First-principles data

With DFT (PBEsol), we obtain for polar orthorhombic (Pca2_1) Hf₀.₅Zr₀.₅O₂, Ga on 6.25% of cation sites, Sc on 6.25% of cation sites, compensating O vacancies on 3.12% of O sites (stress-free, one quasi-random Hf14Zr14Ga2Sc2O62 cell, single domain, axis 1 the long one and 3 along the polarization as counted from fluorite) (remark: not checked against measurements; a more distorted form of the stress-free polar phase is lower) a stiffness coefficient C44 of 66 GPa, a stiffness coefficient C55 of 59 GPa and a stiffness coefficient C66 of 91 GPa.

Calculations on polar Pca2₁ ZrO₂ with cation-site fractions of 3.12% Ga and 3.12% Nb (stress-free, one quasi-random Zr30GaNbO64 cell, single domain, axis 1 the long one and 3 along the polarization as counted from fluorite) with r2SCAN+rVV10 (remark: not checked against measurements) yield a stiffness coefficient C44 of 83 GPa, a stiffness coefficient C55 of 83 GPa and a stiffness coefficient C66 of 118 GPa.

With DFT-LDA, we obtain for polar o-ZrO₂ with 3.12% of the cations replaced by Ca and 1.56% of the O sites left vacant as compensation ((001) film at -3% biaxial strain, one quasi-random Zr31CaO63 cell, single domain, axis 1 the long one and 3 along the polarization as counted from fluorite) (remark: not checked against measurements) a stiffness coefficient C44 of 84 GPa, a stiffness coefficient C55 of 94 GPa and a stiffness coefficient C66 of 136 GPa.

Calculations on polar o-HfO₂ with 6.25% of the cations replaced by Y and 1.56% of the O sites left vacant as compensation ((111) film at +2% biaxial strain, one quasi-random Hf30Y2O63 cell, single domain, axis 1 the long one and 3 along the polarization as counted from fluorite) with DFT-LDA (remark: not checked against measurements) yield a stiffness coefficient C44 of 82 GPa, a stiffness coefficient C55 of 68 GPa and a stiffness coefficient C66 of 109 GPa.

With DFT (PBEsol), we obtain for polar o-ZrO₂ with 6.25% of the cations replaced by Ga and 1.56% of the O sites left vacant as compensation ((111) film at +2% biaxial strain, one quasi-random Zr30Ga2O63 cell, single domain, axis 1 the long one and 3 along the polarization as counted from fluorite) (remark: not checked against measurements) a stiffness coefficient C44 of 63 GPa, a stiffness coefficient C55 of 23 GPa and a stiffness coefficient C66 of 78 GPa.

Calculations on polar orthorhombic (Pca21) ZrO2 with Ti on 6.25% of the cation sites ((111) film at +1% biaxial strain, one quasi-random Zr30Ti2O64 cell, single domain, axis 1 the long one and 3 along the polarization as counted from fluorite) with DFT-LDA (remark: not checked against measurements) yield a stiffness coefficient C44 of 81 GPa, a stiffness coefficient C55 of 74 GPa and a stiffness coefficient C66 of 119 GPa.

Calculations on polar o-HfO₂ with 3.12% of the cations replaced by Mg and 1.56% of the O sites left vacant as compensation ((111) film at -1% biaxial strain, one quasi-random Hf31MgO63 cell, single domain, axis 1 the long one and 3 along the polarization as counted from fluorite) with DFT (PBEsol) (remark: not checked against measurements) yield a stiffness coefficient C44 of 87 GPa, a stiffness coefficient C55 of 88 GPa and a stiffness coefficient C66 of 126 GPa.

With r2SCAN meta-GGA, we obtain for HfO₂ (Pca2₁) ((011) film at -1% biaxial strain, single domain, axis 1 the long one and 3 along the polarization as counted from fluorite) (remark: not checked against measurements) a stiffness coefficient C44 of 98 GPa, a stiffness coefficient C55 of 101 GPa and a stiffness coefficient C66 of 144 GPa.

With r2SCAN+rVV10, we obtain for polar orthorhombic (Pca21) Hf0.5Zr0.5O2 with Ce on 6.25% of the cation sites ((111) film at +3% biaxial strain, one quasi-random Hf15Zr15Ce2O64 cell, single domain, axis 1 the long one and 3 along the polarization as counted from fluorite) (remark: not checked against measurements) a stiffness coefficient C44 of 76 GPa, a stiffness coefficient C55 of 44 GPa and a stiffness coefficient C66 of 90 GPa.

With DFT-LDA, we obtain for polar orthorhombic (Pca21) Hf0.5Zr0.5O2 with Ga on 6.25% of the cation sites and compensating vacancies on 1.56% of the O sites ((111) film at +1% biaxial strain, one quasi-random Hf15Zr15Ga2O63 cell, single domain, axis 1 the long one and 3 along the polarization as counted from fluorite) (remark: not checked against measurements) a stiffness coefficient C44 of 73 GPa, a stiffness coefficient C55 of 70 GPa and a stiffness coefficient C66 of 108 GPa.

Calculations on Ti-alloyed polar Pca2₁ Hf₀.₅Zr₀.₅O₂ with Ti on 6.25% of cation sites ((111) film at +2% biaxial strain, one quasi-random Hf15Zr15Ti2O64 cell, single domain, axis 1 the long one and 3 along the polarization as counted from fluorite) with r2SCAN meta-GGA (remark: not checked against measurements) yield a stiffness coefficient C44 of 80 GPa, a stiffness coefficient C55 of 39 GPa and a stiffness coefficient C66 of 96 GPa.

Calculations on ZrO₂ (Pca2₁) ((001) film at 0% biaxial strain, single domain, axis 1 the long one and 3 along the polarization as counted from fluorite) with r2SCAN meta-GGA (remark: not checked against measurements) yield a stiffness coefficient C44 of 86 GPa, a stiffness coefficient C55 of 84 GPa and a stiffness coefficient C66 of 122 GPa.

With r2SCAN+rVV10, we obtain for polar o-Hf₀.₅Zr₀.₅O₂ with 6.25% of the cations replaced by Sc and 1.56% of the O sites left vacant as compensation ((001) film at +1% biaxial strain, one quasi-random Hf15Zr15Sc2O63 cell, single domain, axis 1 the long one and 3 along the polarization as counted from fluorite) (remark: not checked against measurements) a stiffness coefficient C44 of 84 GPa, a stiffness coefficient C55 of 79 GPa and a stiffness coefficient C66 of 112 GPa.

With r2SCAN meta-GGA, we obtain for polar o-Hf₀.₅Zr₀.₅O₂ with 3.12% of the cations replaced by Ca and 1.56% of the O sites left vacant as compensation ((111) film at -2% biaxial strain, one quasi-random Zr16Hf15CaO63 cell, single domain, axis 1 the long one and 3 along the polarization as counted from fluorite) (remark: not checked against measurements) a stiffness coefficient C44 of 88 GPa, a stiffness coefficient C55 of 86 GPa and a stiffness coefficient C66 of 123 GPa.

Calculations on polar o-Hf₀.₅Zr₀.₅O₂ with 12.5% of the cations replaced by Sc and 3.12% of the O sites left vacant as compensation ((111) film at +2% biaxial strain, one quasi-random Hf14Zr14Sc4O62 cell, single domain, axis 1 the long one and 3 along the polarization as counted from fluorite) with DFT (PBEsol) (remark: not checked against measurements; the polar phase is strongly distorted) yield a stiffness coefficient C44 of 37 GPa, a stiffness coefficient C55 of 23 GPa and a stiffness coefficient C66 of 50 GPa.

Calculations on polar Pca2₁ Hf₀.₅Zr₀.₅O₂ with cation-site fractions of 6.25% La and 6.25% Ta ((001) film at 0% biaxial strain, one quasi-random Hf14Zr14La2Ta2O64 cell, single domain, axis 1 the long one and 3 along the polarization as counted from fluorite) with r2SCAN+rVV10 (remark: not checked against measurements) yield a stiffness coefficient C44 of 87 GPa, a stiffness coefficient C55 of 84 GPa and a stiffness coefficient C66 of 122 GPa.